Formula & Symmetry & Method & Result \\
\hline
CrO$_{6}$OsRb & P312 & r2SCAN shifted to the HSE06 gap & n(0) 2.82; high-frequency dielectric constant 7.95; refractive index at a wavelength of 589 nm 2.01; long-wavelength Δn 1.027; refractive-index anisotropy at 589 nm 0.777; threshold energy for direct absorption of 1 per micrometer 1.26 eV \\
C4H4CoN2O10V4 & P21/m & r2SCAN+rVV10 shifted to the HSE06 gap & n(0) 2.41; high-frequency dielectric constant 5.78; long-wavelength Δn 0.660; refractive-index anisotropy at 589 nm 0.577; threshold energy for direct absorption of 1 per micrometer 1.64 eV; calculated offset of the absorption onset above the band gap 0.05 eV \\